Simulation summary

Within Boltzmann equation in r2SCAN+U, Pt$_2$TiO$_6$ (Pbcn) is found to have a share of the lattice thermal conductivity that is tunnelling between modes at 300 K by the Boltzmann equation in r2SCAN+U of 1.87 %, a ratio of the best direction's lattice thermal conductivity to the worst's at 300 K by the Boltzmann equation in r2SCAN+U of 1.59, a lattice thermal conductivity in its worst direction at 300 K by the Boltzmann equation in r2SCAN+U of 20.14 W/(m K), a mean width of the phonons, as a share of their frequency, at 300 K by the Boltzmann equation in r2SCAN+U of 0.66 % and a mean lattice thermal conductivity at 300 K by the Boltzmann equation in r2SCAN+U of 26.63 W/(m K).
CuTi$_2$O$_5$ (C2/c) was studied in Boltzmann equation in r2SCAN+U, where its share of the lattice thermal conductivity that is tunnelling between modes at 300 K by the Boltzmann equation in r2SCAN+U equals 15.25 % and its mean width of the phonons, as a share of their frequency, at 300 K by the Boltzmann equation in r2SCAN+U equals 2.97 %.